Simulation summary

orthorhombic Hf0.5Zr0.5O2 between W(001) electrodes with 6.0 more O per nm², Zr atom (bonded to 6 O at 2.03 to 2.24 Å; 3.5 Å from the defect's centre; 3.2 Å into the orthorhombic Hf0.5Zr0.5O2 from the electrode's outer plane that the polarization points towards) at N on O's site (in the electrode's outer plane that the polarization points towards) in a stack by LAK ΔSCF on r²SCAN geometries (remark: atoms' shifts narrowly missed their lab check; one small model of the interface; the stack has a lower, rebuilt form; includes a wider rearrangement of the stack; atoms move off their sites; a final state screened by an electron from the metal, up to 1 eV under the poorly screened one; the oxide's binding energies are probably too high) -> Zr 3d binding energy relative to gas-phase ZrF4 (solid referenced to the Fermi level, gas to the vacuum level) -9.21 eV